## BaSr3Ir2 (space group C2/m)
r2SCAN+rVV10 results
cell volume per atom: 38.3 A^3/atom

## Rb2PdIBr3 (space group Amm2)
r2SCAN+rVV10 results
rubidium electric field gradient (Vzz): 1.44 ×10²¹ V/m²
EFG asymmetry parameter η at the Rb site: 0.79
magnitude of e²qQ/h at the Rb site: 4.65 MHz
max. NQR freq. (Rb): 2.55 MHz
iodine electric field gradient (Vzz): 60.7 ×10²¹ V/m²
EFG asymmetry parameter η at the I site: 0.09